DFT results

Formula  Case  Theory  Remark  Momentum-transfer cross section at 100 eV [Å²]  Momentum-transfer cross section at 300 eV [Å²]  Momentum-transfer cross section at 1000 eV [Å²]  Momentum-transfer cross section at 3000 eV [Å²]
an isolated pair of neutral P and Ar atoms  lowest electronic state found, classical scattering by the repulsive part of the potential, by centre-of-mass energy  scalar-relativistic ωB97M-V  not checked against measurements  3.37  1.86  0.797  0.340
isolated He⁰–V⁰ atom pair  lowest state found, classical two-body scattering using the repulsive portion of V(R), COM collision energy  scalar-relativistic CCSD(T)  not checked against measurements  1.23  0.571  0.217  0.0699
isolated Zn⁰–Y⁰ atom pair  lowest state found, classical two-body scattering using the repulsive portion of V(R), COM collision energy  scalar-relativistic LDA  not checked against measurements  4.06  2.49  1.39  0.737
isolated He⁰–In⁰ atom pair  lowest state found, classical two-body scattering using the repulsive portion of V(R), COM collision energy  scalar-relativistic PBE0  not checked against measurements  1.74  0.853  0.352  0.129